Compound, Space group, Theory, K0 [GPa]
monoclinic Cd1 O6 Sr2 Zn3, C2, HISS+SOC, 129
cubic N1 Pt1 Ti3, Pm-3m, GGA-PBEsol, 219
trigonal C1 Nb1 Ru1, P3m1, PET-MAD-S 1.6 (machine-learned potential), 235
tetragonal Cu1 La1 Sc2, P4mm, PET-OMat-S (machine-learned potential), 52
hexagonal C1 Nb1 Sn1 Ti1, P-6m2, PET-OMat-S (machine-learned potential), 146
BeSiP2, I-42d, GGA-PBEsol, 98
orthorhombic Ag2 Co1 Pt3 Sc2, Fmmm, GGA-PBEsol, 173
tetragonal Ta1 Zn2, I4/mmm, HSE, 133
cubic Ru3 Ti1, Pm-3m, GGA-PBEsol, 276
orthorhombic Mo1 Nb2 W1, Cmm2, MACE-MPA-0 (machine-learned potential), 264
WTiS2Se2, P-6m2, rVV10, 49
rhombohedral As1 Cd1 Ga1 S1, R3m, MACE-MPA-0 (machine-learned potential), 55
hexagonal Ag2 Mg1 Zn3, P6/mmm, HSE, 74
RbKF2, Fm-3m, AFQMC, 44
orthorhombic O4 Pt1 Sn1, Fdd2, PET-OMAD-S (machine-learned potential), 210
CsYIn2Br3Cl3, P1, GGA-PBEsol, 8